First-principles data

- bixbyite In2O3 in Ia-3, Mn on In's site: r2SCAN, against HSE06's band edges donor level below the CBM 0.52 eV, energy separation between the deepest defect level and the nearest band edge 0.52 eV, peak emission energy Eem of the defect 1.11 eV, classical capture barrier height in the configuration coordinate diagram 0.32 eV
- ordered Ge0.5Si0.5S2 in I-4, No. 82, point defect P(S): r2SCAN, against HSE06's band edges donor level below the CBM 2.51 eV, energy separation between the deepest defect level and the nearest band edge 1.51 eV, depth of the impurity acceptor level above the top of the valence band 2.07 eV
- zinc silicate phase II, point defect As(i): r2SCAN, against HSE06's band edges donor level below the CBM 1.01 eV, acceptor level above the VBM 3.92 eV, energy separation between the deepest defect level and the nearest band edge 2.32 eV
- Bi24V2O41 in P222, No. 16, point defect Co(Bi): r2SCAN, against HSE06's band edges donor level below the CBM 2.18 eV, acceptor level above the VBM 1.85 eV, energy separation between the deepest defect level and the nearest band edge 0.95 eV, classical capture barrier height in the configuration coordinate diagram 0.03 eV
- Al2SnO4 in Ama2, interstitial F: r2SCAN, against HSE06's band edges donor level below the CBM 3.06 eV, acceptor level above the VBM 1.62 eV, energy separation between the deepest defect level and the nearest band edge 1.62 eV
- In4As3P in P-43m, interstitial Cu: a hydrogen-like model (on r2SCAN+rVV10's band mass) (remark: a hydrogen-like estimate) donor level below the CBM 0.00 eV, energy separation between the deepest defect level and the nearest band edge 0.00 eV
- Ca4Ta6O19 in I23, interstitial Na: r2SCAN, against HSE06's band edges donor level below the CBM 0.13 eV, energy separation between the deepest defect level and the nearest band edge 0.13 eV
- CuZn2AlSe4 in I-42m, No. 121, point defect P(i): r2SCAN, against HSE06's band edges donor level below the CBM 1.48 eV, acceptor level above the VBM 1.29 eV, energy separation between the deepest defect level and the nearest band edge 0.95 eV
- ν-dysprosium borate in P-1, No. 2, point defect H(i): r2SCAN, against HSE06's band edges (remark: 4f levels left out) donor level below the CBM 3.30 eV, energy separation between the deepest defect level and the nearest band edge 3.30 eV, acceptor level above the VBM 3.98 eV, formation energy of interstitial H⁺ with the Fermi level at the valence band maximum (H2 gas reference) -2.35 eV
- Cu2ZnSiTe2S2 in C2, No. 5, point defect Tl(Zn): r2SCAN, against HSE06's band edges donor level below the CBM 1.03 eV, acceptor level above the VBM 0.93 eV, energy separation between the deepest defect level and the nearest band edge 0.85 eV, peak emission energy Eem of the defect 0.69 eV, classical capture barrier height in the configuration coordinate diagram 0.49 eV
- Cd4OS3 in Pmn2_1, No. 31, point defect P(S): r2SCAN, against HSE06's band edges donor level below the CBM 0.89 eV, acceptor level above the VBM 1.08 eV
- LiSrYS3 in Pnma, No. 62, point defect H(i): r2SCAN, against HSE06's band edges donor level below the CBM 0.53 eV, acceptor level above the VBM 2.38 eV, energy separation between the deepest defect level and the nearest band edge 0.53 eV, H⁺ interstitial formation energy at the valence band edge -0.41 eV
- La3SnO6 in R-3, interstitial Cd: r2SCAN, against HSE06's band edges donor level below the CBM 1.93 eV
- pyrochlore lanthanum hafnium oxide, point defect Ni(i): r2SCAN, against HSE06's band edges donor level below the CBM 2.45 eV, acceptor level above the VBM 4.94 eV, energy separation between the deepest defect level and the nearest band edge 2.93 eV
- BaCaSi in Pnma, No. 62, point defect C(i): r2SCAN, against HSE06's band edges donor level below the CBM 0.18 eV, acceptor level above the VBM 0.49 eV, energy separation between the deepest defect level and the nearest band edge 0.18 eV
- MgGa2GeN4 in I-42m, No. 121, point defect Mn(i): r2SCAN, against HSE06's band edges donor level below the CBM 0.31 eV, energy separation between the deepest defect level and the nearest band edge 1.01 eV
- GeS2 in I-42d, interstitial F: r2SCAN, against HSE06's band edges donor level below the CBM 2.24 eV, acceptor level above the VBM 1.46 eV, energy separation between the deepest defect level and the nearest band edge 1.46 eV
- wurtzite BeO in P63mc, interstitial Be: r2SCAN, against HSE06's band edges donor level below the CBM 2.81 eV, energy separation between the deepest defect level and the nearest band edge 3.15 eV
- BNGS in P321, No. 150, point defect Cu(i): r2SCAN, against HSE06's band edges donor level below the CBM 0.80 eV, energy separation between the deepest defect level and the nearest band edge 2.27 eV, acceptor level above the VBM 4.40 eV
- Cd2Ge2AsP3 in C2, interstitial Al: r2SCAN, against HSE06's band edges donor level below the CBM 0.39 eV, acceptor level above the VBM 1.22 eV, energy separation between the deepest defect level and the nearest band edge 0.61 eV
- ordered Ga1.5Al0.5O3 in P-1, No. 2, point defect Cu(i): a hydrogen-like model (on r2SCAN's band mass) (remark: a hydrogen-like estimate) donor level below the CBM 0.04 eV
- CuGe12Si16P3 in P1, No. 1, point defect H(i): r2SCAN, against HSE06's band edges donor level below the CBM 0.27 eV, energy separation between the deepest defect level and the nearest band edge 0.27 eV, acceptor level above the VBM 0.32 eV, H⁺ interstitial formation energy at the valence band edge 0.83 eV
- InGa2AlO6 in C2/c, No. 15, point defect Co(i): r2SCAN, against HSE06's band edges donor level below the CBM 0.07 eV, energy separation between the deepest defect level and the nearest band edge 1.14 eV
- Ag2MgGeSe4 in I-4, No. 82, point defect Ni(i): r2SCAN+rVV10, against HSE06's band edges donor level below the CBM 0.85 eV, energy separation between the deepest defect level and the nearest band edge 0.73 eV
- lanthanum gallium garnet in Ia-3d, No. 230, point defect Ni(i): r2SCAN, against HSE06's band edges donor level below the CBM 1.65 eV, energy separation between the deepest defect level and the nearest band edge 2.25 eV
- Ag2CuPTe4 in I-4, No. 82, point defect Al(i): a hydrogen-like model (on r2SCAN+rVV10's band mass) (remark: a hydrogen-like estimate) donor level below the CBM 0.02 eV, energy separation between the deepest defect level and the nearest band edge 0.02 eV
- TlI-type tin(II) sulfide, point defect Zn(i): r2SCAN+rVV10, against HSE06's band edges donor level below the CBM 0.10 eV, energy separation between the deepest defect level and the nearest band edge 0.10 eV
- Ir3Si5 in P21/c, interstitial Cl: r2SCAN, against HSE06's band edges donor level below the CBM 0.44 eV, acceptor level above the VBM 1.06 eV, energy separation between the deepest defect level and the nearest band edge 0.44 eV
- ZnMoO4 in P-1, interstitial Au: r2SCAN, against HSE06's band edges donor level below the CBM 1.22 eV, energy separation between the deepest defect level and the nearest band edge 1.22 eV, acceptor level above the VBM 3.87 eV
- orthorhombic calcium hafnate, point defect V(O): r2SCAN, against HSE06's band edges donor level below the CBM 1.62 eV, energy separation between the deepest defect level and the nearest band edge 2.59 eV
- In4Sn3O12 in P-1, No. 2, point defect Se(i): a hydrogen-like model (on r2SCAN's band mass) (remark: a hydrogen-like estimate) donor level below the CBM 0.01 eV
- CdGaSbTe in R3m, interstitial Na: a hydrogen-like model (on r2SCAN+rVV10's band mass) (remark: a hydrogen-like estimate) donor level below the CBM 0.00 eV, energy separation between the deepest defect level and the nearest band edge 0.00 eV